crystal  symmetry  method  remark  B/G  longitudinal speed of sound [km s⁻¹]  vt [km s⁻¹]  Debye sound velocity vD [km s⁻¹]  characteristic Debye temperature Θ [K]  κ_min [W/(m·K)]
Ni5Te4  I4/m  r2SCAN  metallic, and in good metals electrons carry most of the heat  2.96  3.59  1.73  1.95  220  0.57
Mg3Rh4Sn  P4/mmm  r2SCAN  metallic, and in good metals electrons carry most of the heat  1.78  5.55  3.14  3.50  421  1.1
Mg₂Cu₂Al₃  #12  r2SCAN  metallic, and in good metals electrons carry most of the heat  1.66  6.37  3.68  4.09  481  1.2
MnIr5Al4  P4/mmm  r2SCAN  metallic, and in good metals electrons carry most of the heat  1.82  5.53  3.12  3.47  433  1.2
YIrIn₂  #63  r2SCAN  metallic, and in good metals electrons carry most of the heat  2.99  3.93  1.89  2.13  226  0.55
BiRhTe  #31  r2SCAN  metallic, and in good metals electrons carry most of the heat  1.91  4.12  2.28  2.54  261  0.57
Pd₂InO₄  #88  r2SCAN  metallic, and in good metals electrons carry most of the heat  2.38  5.61  2.91  3.25  431  1.3
Y₂NbRu₅B₂  #127  r2SCAN  metallic, and in good metals electrons carry most of the heat  2.06  6.18  3.36  3.74  458  1.2
TiCo₅  #65  r2SCAN  metallic, and in good metals electrons carry most of the heat  2.39  6.03  3.13  3.50  463  1.3
CoPt₁₂Sn₃  #123  r2SCAN  metallic, and in good metals electrons carry most of the heat  3.23  4.21  1.97  2.22  263  0.72
CuInGa2  Cmcm  r2SCAN  metallic, and in good metals electrons carry most of the heat  6.09  3.44  1.26  1.43  164  0.49
Sr₄Te₃  #166  r2SCAN+rVV10  metallic, and in good metals electrons carry most of the heat  1.83  3.37  1.90  2.11  183  0.34
YIrGe  #62  r2SCAN  metallic, and in good metals electrons carry most of the heat  2.01  4.79  2.62  2.92  327  0.79
SrZn₂GaSi  #44  r2SCAN  metallic, and in good metals electrons carry most of the heat  1.36  4.84  2.95  3.26  361  0.83
Y2PtSn2  C2/m  r2SCAN  metallic, and in good metals electrons carry most of the heat  2.15  4.17  2.23  2.50  257  0.57
InSn₅  #2  r2SCAN  metallic, and in good metals electrons carry most of the heat  2.25  3.38  1.78  1.99  197  0.43
Cs₂HgI₂F₂  #139  r2SCAN+rVV10  -  2.81  2.29  1.12  1.26  119  0.25
La₂PdCuAs₂O₂  #115  r2SCAN  metallic, and in good metals electrons carry most of the heat  2.29  4.42  2.32  2.60  293  0.73
Pd₂CuAu₃In₃  #189  r2SCAN  metallic, and in good metals electrons carry most of the heat  7.64  3.37  1.12  1.28  147  0.47
Fe₆IrPt  #123  r2SCAN  metallic, and in good metals electrons carry most of the heat  2.62  5.19  2.61  2.93  372  1.1
InTiSbO₆  #163  r2SCAN  -  2.19  6.88  3.67  4.10  537  1.5
Ca₃AgSi₃  #12  r2SCAN  metallic, and in good metals electrons carry most of the heat  1.36  5.92  3.61  3.99  420  0.92
Sr₃Ca₂Bi₃  #193  r2SCAN+rVV10  metallic, and in good metals electrons carry most of the heat  1.41  3.38  2.04  2.26  205  0.39
Sc₃Zn₂Al  #65  r2SCAN  metallic, and in good metals electrons carry most of the heat  1.85  5.70  3.19  3.55  398  0.95
Pd6In2Sb  P-62m  r2SCAN  metallic, and in good metals electrons carry most of the heat  4.09  4.07  1.75  1.97  228  0.64
SrLaCuSi₃  #69  r2SCAN  metallic, and in good metals electrons carry most of the heat  1.32  5.83  3.58  3.95  420  0.92
Mg₂O(SO₄)  #12  r2SCAN  -  1.79  6.54  3.70  4.11  526  1.4
WMnAl₂  #99  r2SCAN  metallic, and in good metals electrons carry most of the heat  1.48  6.42  3.83  4.24  529  1.4
TlInS₂ (thallium indium disulfide)  #166  r2SCAN  -  2.11  3.67  1.98  2.21  227  0.51
Sc₃RhGa₃Ge₂  #189  r2SCAN  metallic, and in good metals electrons carry most of the heat  1.53  5.72  3.38  3.74  432  1.0
Mg3In  R-3m  r2SCAN  metallic, and in good metals electrons carry most of the heat  2.27  4.50  2.37  2.65  281  0.65
Ba₂Au₄Zn₃Al  #115  r2SCAN  metallic, and in good metals electrons carry most of the heat  4.54  3.02  1.24  1.41  148  0.38